First-principles data

Fe3Mn3Ge2 [#187] | DFT (PBE) | calculated band-gap energy 0.0 eV
Al2AsBi [#115] | revPBE (remark: doubtful: the gap is so narrow that the bands may be inverted) | electron band mass 0.04 m0
Heusler MnCo2Sb | RPBE | net spin moment 1.5 μ_B/atom
BiAsSe2Te, two-dimensional crystal, bilayer, parallel stacking, Te over Se | DFT (LDA) | interlayer binding energy of the bilayer 0.125 J m⁻²
Li2SrTaNbO7 [P4/mmm], 2 + 2 superlattice | DFT (PBE) | calculated density 5.562 g/cm^3 | mean nearest-neighbour (NN) spacing 2.047 Å | length of lattice vector a 3.978 Å | length of lattice vector c 18.39 Å | Ta–neighbour distance averaged over the 6 closest atoms 2.000 Å | Nb–neighbour distance averaged over the 6 closest atoms 1.997 Å
AuLiB2C2 [#164] | rVV10 | density of states N(E) averaged over approximately EF ± 0.4 eV 0.263 states/eV per atom
MoReW6 [#10], superlattice period 1 + 1 | revPBE (remark: doubtful: it includes the strain energy of another functional's geometry) | formation enthalpy 0.1 eV per atom
Ti2Ta3Hf3 [#47], superlattice period 1 + 1 | MACE-MPA-0 (machine-learned potential) (remark: doubtful: it relaxed to a cell whose proportions differ from the given one's by over 8%) | G_Hill 24.77 GPa | VRH Young's modulus 70.02 GPa | νH 0.413 | isotropic aggregate VP 3.644 km/s | transverse wave speed cT in a polycrystalline solid 1.400 km/s | θD from elastic constants 176.3 K
PtNiPd2Ge4 [#6], superlattice period 1 + 1 | WC (remark: doubtful: it includes the strain energy of another functional's geometry) | formation enthalpy -0.5 eV per atom
ordered GaSe0.5S0.5, two-dimensional crystal | PBEsol+D3 | calculated direct gap Eg,dir 2.515 eV
InS, two-dimensional crystal, two monolayers stacked with a 180° twist, sulfur over hollow sites | DFT (LDA) | electron affinity (EA) 5.1 eV
ordered In0.5Al0.25Ga0.25N [#6], superlattice period 1 + 1 | DFT (PBEsol) | calculated band-gap energy 0.9 eV
ordered PdSi0.5Ge0.5 [#14], superlattice period 2 + 2 | DFT (PBEsol) | V/N 15 Å³ per atom
ordered Mg0.5Zn0.5O [#156] | SevenNet-0 (machine-learned potential) | formation enthalpy -2.1 eV per atom
Pt2Ni2GeSi3 [Pm] | DFT (PBE) | density of states N(E) averaged over approximately EF ± 0.4 eV 0.263 states/eV per atom
ordered NbMo0.5W0.5SSe3 [#25], superlattice period 1 + 1 | r2SCAN+rVV10 | V/N 21 Å³ per atom
SnPbSeTe [P4/mmm] | PET-OMat-S (machine-learned potential) | formation enthalpy -0.4 eV per atom
Mg2PbHgSe4 [#156], superlattice period 3 + 3 | DFT (r2SCAN) | calculated density 5.344 g/cm^3 | mean nearest-neighbour (NN) spacing 2.640 Å | length of lattice vector a 4.303 Å | length of lattice vector c 44.89 Å | Hg–neighbour distance averaged over the 4 closest atoms 2.670 Å | Pb–neighbour distance averaged over the 4 closest atoms 2.953 Å
CoCuMn2Ge2 [#187] | PET-OMat-S (machine-learned potential) | formation enthalpy -0.1 eV per atom
HfSe2, two-dimensional crystal, 2L, θ = 180°, Se atop Se | DFT (LDA) | calculated direct gap Eg,dir 1.263 eV
ordered In0.5Ga0.5Te, two-dimensional crystal, 2L, θ = 0°, Te-over-hollow registry | MS2 (remark: doubtful) | E_vac − E_VBM 5.2 eV
ordered Mg0.5Cd0.5O [#115] | DFT (PBEsol) | B0 112 GPa
Cd2MnNiS4 [P3m1], 1 + 1 superlattice | SevenNet-0 (machine-learned potential) | B0 51 GPa
GeSe2, two-dimensional crystal, untwisted bilayer, Se over a subsurface Se site of the other layer | DFT (PBE) | workfunction 5.5 eV
VTaC2 [#187] | AM05 | net spin moment 0.0 μ_B/atom
VTe2, two-dimensional crystal, untwisted bilayer, Te over a subsurface Te site of the other layer | PBE+D3(BJ) | workfunction 4.6 eV
SnC [#186] | DFT (PBE) | hole eff. mass (directional harmonic avg.) 0.186 m0
Cu2NiCo [#99] | PET-OMat-S (machine-learned potential) | V/N 11 Å³ per atom
ordered Al0.5Ga0.5P0.5As0.5 [#25], superlattice period 1 + 1 | DFT (PBEsol) | hole eff. mass (directional harmonic avg.) 0.210 m0
Y2CF [R-3m] | DFT (PBEsol) | V/N 16 Å³ per atom
MoSSe, sheet, two layers, turned 180°, Se over S | PBE+D3(BJ) (remark: doubtful) | E_vac − E_VBM 6.0 eV
ZnMgPI [#6], superlattice period 1 + 1 | SevenNet-l3i5 (machine-learned potential) | formation enthalpy -0.6 eV per atom